crystal  system  method  remark  energy relative to Ab Bc stacking [meV per unit cell]  interlayer spacing between the facing atomic planes [Å]
parallel bilayer of BN in Ab Ab stacking  at +4% biaxial strain, sites lettered from the bottom, anions in capitals  r²SCAN+rVV10  not checked against measurements  32.62  3.622